amorphous InGaZnO4 (cooled at 270 K/ps), O atom (bonded to 1 In, 1 Ga and 2 Zn; 2.97 Å from the defect) at interstitial H (charge -1; as H on metal; nearest metals Ga at 1.7 Å, In at 2.3 Å, Ga at 2.5 Å, Ga at 2.6 Å and Zn at 3.1 Å) | HSE06 on r²SCAN geometries (remark: such values missed their lab check; a learned potential made the glass; usually not the lowest form at this charge) | ¹⁷O QCC (C_Q) 2.47 MHz